crystal, system, functional, remark, ν_O-H (harmonic) [cm-1], R_O-H [Å], Bader net charge on hydrogen [e]
H interstitial in low-density amorphous InGaZnO4 (4.75 g/cm³), "-1 charge, hydroxyl H on an O linked to Zn at 2.02, 2.16 Å and In at 2.31 Å, next O at 2.33 Å from H", r²SCAN, a learned potential made the glass; this method's wavenumbers just missed their lab check, 3738, 0.966, 0.58
H at an interstitial site in amorphous Ga-Zn oxide (Ga:Zn = 1:1 at. ratio), "hydroxyl O bridging two Zn at 1.97 and 2.16 Å and one Ga at 2.03 Å, 1.76 Å between H and the next-closest O, defect in the +1 state", r²SCAN, a learned potential made the glass; this method's wavenumbers just missed their lab check, 3156, 0.995, 0.62